Q: What does r2SCAN on HSE06 geometries give for Bi on Ge's site next to C on Ge's site in diamond-cubic Ge (Fd-3m) (at the measured lattice, charge 0, spin 1/2, about C3v symmetry, nucleus: C with 3 Ge at 2.03 to 2.04 Å and 1 Bi at 2.56 Å, part of the defect and with the most spin)?
A: The local spin population from Voronoi analysis is 0.354 electrons.

Q: What does PBEsol on HSE06 geometries give for interstitial Ag in beta-Si3N4 (P63/m) (charge 0, spin 1/2, about C3h symmetry, nucleus: Ag with 9 N at 2.53 to 2.86 Å and 3 Si at 2.71 Å, part of the defect and with the most spin)?
A: The local spin population from Voronoi analysis is 0.389 electrons.

Q: What does PBEsol on HSE06 geometries give for Mg on Al's site next to Si on Al's site in wurtzite AlN (P63mc) (charge +1, spin 1/2, about C1 symmetry, nucleus: Al with 4 N at 1.86 to 1.91 Å, 1.9 Å from the atom with the most spin)?
A: The local spin population from Voronoi analysis is 0.001 electrons.

Task: estimate the PBEsol on HSE06 geometries result for a Lu–La defect pair (Lu(Hf)–La(Hf)) in baddeleyite-type hafnium oxide (charge -1, spin 1/2, about C1 symmetry, nucleus: Hf with 7 O at 2.03 to 2.30 Å, 3.97 Å from the atom with the most spin) (remark: this charge is never the stable one).
Answer: local spin population from Voronoi analysis 0.007 electrons